Computed values

Compound & Symmetry & Method & Theoretical bandgap [eV] \\
\hline
Ca$_2$NbBiO$_6$ & R3, #146 & HSE06 hybrid DFT & 3.9 \\
OsGaO$_4$ & P2$_1$/c, #14 & HSE06 hybrid DFT & 0.0 \\